First-principles data

compound, symmetry, case, theory, remark, result
Bi2ZnF8, C2/m, electrons, r2SCAN + spin-orbit coupling, -, 300 K Seebeck coefficient when doped to 1e+18 carriers per cubic centimeter -665 μV K⁻¹; 300 K Seebeck coefficient when doped to 1e+19 carriers per cubic centimeter -467 μV K⁻¹; 300 K Seebeck coefficient when doped to 1e+20 carriers per cubic centimeter -270 μV K⁻¹; 300 K Seebeck coefficient when doped to 1e+21 carriers per cubic centimeter -89 μV K⁻¹
ScCuSi, P-62m, holes, HSE06 + spin-orbit coupling, -, 300 K Seebeck coefficient when doped to 1e+18 carriers per cubic centimeter -9 μV K⁻¹; 300 K Seebeck coefficient when doped to 1e+19 carriers per cubic centimeter -9 μV K⁻¹; 300 K Seebeck coefficient when doped to 1e+20 carriers per cubic centimeter -10 μV K⁻¹; 300 K Seebeck coefficient when doped to 1e+21 carriers per cubic centimeter -10 μV K⁻¹
thoria, "Fm-3m, #225", free holes, r2SCAN + spin-orbit coupling, -, 300 K Seebeck coefficient when doped to 1e+18 carriers per cubic centimeter 756 μV K⁻¹; 300 K Seebeck coefficient when doped to 1e+19 carriers per cubic centimeter 558 μV K⁻¹; 300 K Seebeck coefficient when doped to 1e+20 carriers per cubic centimeter 361 μV K⁻¹; 300 K Seebeck coefficient when doped to 1e+21 carriers per cubic centimeter 177 μV K⁻¹
MoS2Se6W3, "P3m1, #156", free holes, r2SCAN + spin-orbit coupling, "The undoped crystal's own electrons and holes change the coefficient by 10 μV/K or more up to 10¹⁸ per cm³ at 600 K and up to 10¹⁹ at 900 K, and the second set's often at heavier doping and lower temperature too. Those values, of which some even have their sign reversed, hang on the gap, and on giving electrons and holes the same relaxation time. r2SCAN usually makes a gap too narrow. HSE06 gives these bands a gap of 0.78 eV", 300 K Seebeck coefficient when doped to 1e+18 carriers per cubic centimeter 526 μV K⁻¹; 300 K Seebeck coefficient when doped to 1e+19 carriers per cubic centimeter 328 μV K⁻¹; 300 K Seebeck coefficient when doped to 1e+20 carriers per cubic centimeter 137 μV K⁻¹; 300 K Seebeck coefficient when doped to 1e+21 carriers per cubic centimeter 29 μV K⁻¹
beta-silicon nitride, "P63/m, #176", free carriers (electrons), HSE06 + spin-orbit coupling, -, 300 K Seebeck coefficient when doped to 1e+18 carriers per cubic centimeter -454 μV K⁻¹; 300 K Seebeck coefficient when doped to 1e+19 carriers per cubic centimeter -260 μV K⁻¹; 300 K Seebeck coefficient when doped to 1e+20 carriers per cubic centimeter -100 μV K⁻¹; 300 K Seebeck coefficient when doped to 1e+21 carriers per cubic centimeter -65 μV K⁻¹
GeSSe, "Pmm2, #25", free carriers (electrons), r2SCAN + spin-orbit coupling, "The undoped crystal's own electrons and holes change the coefficient by 10 μV/K or more up to 10¹⁹ per cm³ at 600 K and up to 10¹⁹ at 900 K, and the second set's often at heavier doping and lower temperature too. Those values hang on the gap, and on giving electrons and holes the same relaxation time. r2SCAN usually makes a gap too narrow. HSE06 gives these bands a gap of 0.92 eV", 300 K Seebeck coefficient when doped to 1e+18 carriers per cubic centimeter -352 μV K⁻¹; 300 K Seebeck coefficient when doped to 1e+19 carriers per cubic centimeter -176 μV K⁻¹; 300 K Seebeck coefficient when doped to 1e+20 carriers per cubic centimeter -82 μV K⁻¹; 300 K Seebeck coefficient when doped to 1e+21 carriers per cubic centimeter -31 μV K⁻¹
Al2AsSb, "P-4m2, #115", free holes, r2SCAN + spin-orbit coupling, "The undoped crystal's own electrons and holes change the coefficient by 10 μV/K or more up to 10¹⁸ per cm³ at 900 K, and the second set's often at heavier doping and lower temperature too. Those values hang on the gap, and on giving electrons and holes the same relaxation time. r2SCAN usually makes a gap too narrow. HSE06 gives these bands a gap of 1.14 eV", 300 K Seebeck coefficient when doped to 1e+18 carriers per cubic centimeter 374 μV K⁻¹; 300 K Seebeck coefficient when doped to 1e+19 carriers per cubic centimeter 204 μV K⁻¹; 300 K Seebeck coefficient when doped to 1e+20 carriers per cubic centimeter 105 μV K⁻¹; 300 K Seebeck coefficient when doped to 1e+21 carriers per cubic centimeter 37 μV K⁻¹
Mg2(BO3)F, Pnma, electrons, r2SCAN + spin-orbit coupling, -, 300 K Seebeck coefficient when doped to 1e+18 carriers per cubic centimeter -398 μV K⁻¹; 300 K Seebeck coefficient when doped to 1e+19 carriers per cubic centimeter -208 μV K⁻¹; 300 K Seebeck coefficient when doped to 1e+20 carriers per cubic centimeter -65 μV K⁻¹